wurtzite SeZn (P6₃mc) (-4.5% biaxial (101̄0) strain at constant perpendicular cell length) was studied in PBEsol+D3(BJ), where its strain energy equals 48.97 meV per atom and its average of the two in-plane principal stresses (tension taken as positive) equals -8.808 GPa.
Within HSEsol, hcp Hf (P6₃/mmc) ((101̄0)-plane biaxial strain: -1%) is found to have a density of states within about 0.2 eV of the Fermi energy of 0.493 states/eV per atom, an avg. Fermi velocity v_F of 5.580 10⁵ m/s, a strain energy of 2.549 meV per atom and an average of the two in-plane principal stresses (tension taken as positive) of -2.033 GPa.
Within GGA-PBEsol, tetragonal N₂SiZn (I4̄2d) is found to have a calculated band gap of 3.25 eV.
Within r2SCAN meta-GGA, tetragonal InTi₃Ag₂ intermetallic (P4/mmm) is found to have a density of states within about 0.4 eV of the Fermi energy of 0.751 states/eV per atom, a spin polarization ratio near the Fermi energy of 12.27 %, a maximum phonon frequency at Γ (simulation cell) of 226.0 cm^-1 and a largest single-site spin moment (m_max) of 0.990 μ_B.
Within vdW-DF2, tetragonal B₂GaN₂P (I4̄m2) is found to have a volume per atom of 10.2 Å³/atom.
Within HSE06 hybrid DFT, Cs5H3F2 (C2/m) (+2.4% biaxial strain in the (001) plane) is found to have a calculated band gap of 3.89 eV.
cubic O₃SZn₄ (P4̄3m) was studied in GGA-PBEsol, where its volume per atom equals 13.4 Å³/atom.
tetragonal Ti₃Pd₅ intermetallic (P4/mmm) ((001)-plane biaxial strain: -1.5%) was studied in WC, where its calculated band gap equals 0.00 eV.
Within MS-B86bl, Mg2SiO4 (I-42d) (remark: doubtful: it includes the strain energy of another functional's geometry) is found to have a formation energy per atom of -2.70 eV atom⁻¹. In experiments on Mg2SiO4 (forsterite, Pnma), the formation enthalpy is -2176.9 kJ/mol (298 K).
Within r2SCAN meta-GGA, orthorhombic Ga₂NP (Pmm2) (remark: without LO-TO splitting) is found to have an ω_max(Γ) of 635 cm^-1.
orthorhombic tantalum cobalt silicide TaCoSi (Cmcm) was studied in r2SCAN meta-GGA, where its volume per atom equals 13.1 Å³/atom.
tetragonal Ti₂Mg intermetallic (I4/mmm) was studied in LDA+SOC, where its volume per atom equals 17.6 Å³/atom.
tetragonal LaAuZn₂Ga intermetallic (I4̄m2) was studied in GGA-PBEsol, where its a-axis length equals 4.317 Å, its cell length c equals 10.49 Å, its theoretical density equals 9.116 g/cm³ and its average nearest-neighbor distance equals 2.657 Å.
monoclinic magnesium lithium aluminum selenide Mg₂LiAlSe₄ (Cm) was studied in MACE-MPA-0 (machine-learned potential), where its formation energy per atom equals -1.14 eV atom⁻¹.
ZnGa2SnN4 (I-4) was studied in PET-OMAD-S+D3(BJ) (machine-learned potential), where its stiffness matrix element C44 equals 115.4 GPa, its Poisson's ratio (Voigt–Reuss–Hill average) equals 0.293, its v_L (polycrystal) equals 6.522 km s⁻¹, its transverse sound velocity v_t of the polycrystalline aggregate equals 3.529 km s⁻¹ and its Debye characteristic temperature from elastic data equals 510.6 K.
CdZnTe2 (Pmm2) (+2% biaxial strain in the (001) plane) was studied in r2SCAN meta-GGA, where its lowest zone-centre optic mode frequency (negative when imaginary) equals 29.20 cm^-1.